Calculated properties

Compound, Symmetry, System, Method, Surface energy [J/m²]
ordered W0.5Mo0.5Si2, Cmmm, "(100) surface, 6.8-Å-thick slab", GGA-PBE, 2.2